Computed values

Compound  Symmetry  System  Method  Remark  Result
VNi  P4/nmm  (101) surface, t_film = 10.3 Å  PBEsol  -  DOS within ~0.2 eV of EF 1.181 states/eV per atom
Cs2TaF2Br4  C2/m  (110) surface, 6.1 Å film  r2SCAN  -  DOS within ~0.2 eV of EF 0.576 states/eV per atom
FeCo4Ni3  R3m  (11-20) surface, t_film = 4.9 Å  GAM  -  DOS within ~0.2 eV of EF 1.243 states/eV per atom; spin polarization near the Fermi level -78.61 %; largest on-site spin moment 3.057 μB
InSn3  I4/mmm  -  r2SCAN  doubtful: it relaxed to a cell whose proportions differ from the given one's by over 8%  DOS within ~0.2 eV of EF 0.459 states/eV per atom; Fermi velocity averaged over the Fermi surface 13.17 10⁵ m/s
V3CrMn  Cmcm  -  r2SCAN  -  DOS within ~0.2 eV of EF 0.655 states/eV per atom
CoAuAgSn2  P3m1  -  HSE03  -  DOS within ~0.2 eV of EF 0.364 states/eV per atom; spin polarization near the Fermi level -18.48 %; largest on-site spin moment 1.450 μB
VPdTe4  Cm  two-dimensional (2D) nanosheet, 2-layer slab  optB86b-vdW  -  DOS within ~0.2 eV of EF 0.706 states/eV per atom; spin polarization near the Fermi level 37.04 %; largest on-site spin moment 0.994 μB
Hf5TaRu6  Immm  (001) surface, t_film = 20.3 Å  SG4  -  DOS within ~0.2 eV of EF 0.459 states/eV per atom
Pt8Al  I4/mmm  (100) surface, t_film = 16.5 Å  PBEsol  -  DOS within ~0.2 eV of EF 1.058 states/eV per atom
Ru5Ni3  P-6m2  (11-20) surface, 6.6 Å film  HSE06  -  DOS within ~0.2 eV of EF 0.951 states/eV per atom
U2N2Te  I4/mmm  (101) surface, t_film = 3.7 Å  PBEsol  -  DOS within ~0.2 eV of EF 2.325 states/eV per atom; spin polarization near the Fermi level 99.37 %; largest on-site spin moment 1.449 μB
La5In3  I4/mcm  (101) surface, t_film = 11.0 Å  r2SCAN  -  DOS within ~0.2 eV of EF 1.038 states/eV per atom